the reaction Ru(cymene)(chd)* → Ru(cyclo[C(C(CH3)2)CHCHC(CH3)CHCH])(chd)* + H* on Ru(0001) precovered with 10.1 H per nm², 1.59 nm² cell, chd: 1,3-cyclohexadiene, cymene: p-cymene / harmonic transition-state theory on RPBE//rev-vdW-DF2 (remark: the search may have missed a lower arrangement of the layer; may be too fast, as any rise to the separated fragments isn't counted; the reactant is unbound in this method, so this means little) / log10 of the forward rate coefficient in s⁻¹ at 200 °C 8.2 / log10 of the forward rate coefficient in s⁻¹ at 300 °C 9.0 / log10 of the forward rate coefficient in s⁻¹ at 400 °C 9.6
surface reaction O₂(ads) → 2 O(ads) on Ir(111) with 1.9 preadsorbed EtCp ligands per nm², 1.61 nm² cell / harmonic transition-state theory on r2SCAN+rVV10//rev-vdW-DF2 (remark: the same calculation in rev-vdW-DF2 missed its lab check on clean surfaces' barriers) / log10 of the forward rate coefficient in s⁻¹ at 200 °C 11.0 / log10 of the forward rate coefficient in s⁻¹ at 300 °C 11.4 / log10 of the forward rate coefficient in s⁻¹ at 400 °C 11.6 / base-10 logarithm of the per-site reverse rate constant in s⁻¹ at 300 °C and unit coverages -10.7
PF₂O(ads) → PF₂(ads) + O(ads) on the Mo(110) surface / harmonic transition-state theory on rev-vdW-DF2 (remark: this method missed its lab check on barriers) / log10 of the forward rate coefficient in s⁻¹ at 200 °C 7.8 / log10 of the forward rate coefficient in s⁻¹ at 300 °C 8.8 / log10 of the forward rate coefficient in s⁻¹ at 400 °C 9.4 / base-10 logarithm of the per-site reverse rate constant in s⁻¹ at 300 °C and unit coverages 0.8
breakdown of CH₂C(O)CHC(CH)O already adsorbed on rhodium (111) into CH₂C(O)CHCO* and CH* / harmonic transition-state theory on RPBE//rev-vdW-DF2 / log10 of the forward rate coefficient in s⁻¹ at 200 °C 6.4 / log10 of the forward rate coefficient in s⁻¹ at 300 °C 7.6 / log10 of the forward rate coefficient in s⁻¹ at 400 °C 8.4 / base-10 logarithm of the per-site reverse rate constant in s⁻¹ at 300 °C and unit coverages 3.6
reaction Al(C2H5)2(hfac)* → Al(C2H5)(hfac)* + C2H5* on Al-terminated θ-CuAl2(001), hfac: hexafluoroacetylacetonate / harmonic transition-state theory on r2SCAN+rVV10//rev-vdW-DF2 (remark: the same calculation in rev-vdW-DF2 missed its lab check on barriers; the barrier may be too low, as DFT didn't follow the whole path) / log10 of the forward rate coefficient in s⁻¹ at 200 °C 7.8 / log10 of the forward rate coefficient in s⁻¹ at 300 °C 8.7 / log10 of the forward rate coefficient in s⁻¹ at 400 °C 9.3 / base-10 logarithm of the per-site reverse rate constant in s⁻¹ at 300 °C and unit coverages 4.4 / log10 of the probability of reaction per surface impingement from the gas at 300 °C 0.0
bond scission in SiBr₃I* yielding SiBr₃* + I* on hexagonal MoSi₂(101̄1) terminated by Si atoms / harmonic transition-state theory on RPBE//rev-vdW-DF2 (remark: the surface itself rearranges; the reactant is unbound in this method, so this means little) / log10 of the forward rate coefficient in s⁻¹ at 200 °C 7.9 / log10 of the forward rate coefficient in s⁻¹ at 300 °C 8.7 / log10 of the forward rate coefficient in s⁻¹ at 400 °C 9.3
reaction TiI4* + Si* → TiI3* + SiI* on Si-terminated C49-TiSi2(021) (axes a < c < b) / harmonic transition-state theory on optB88-vdW//rev-vdW-DF2 (remark: the same calculation in rev-vdW-DF2 missed its lab check on barriers; the surface itself rearranges) / base-10 logarithm of the per-site forward rate constant in s⁻¹ at 200 °C and unit coverages 8.5 / base-10 logarithm of the per-site forward rate constant in s⁻¹ at 300 °C and unit coverages 9.2 / base-10 logarithm of the per-site forward rate constant in s⁻¹ at 400 °C and unit coverages 9.6 / base-10 logarithm of the per-site reverse rate constant in s⁻¹ at 300 °C and unit coverages 7.3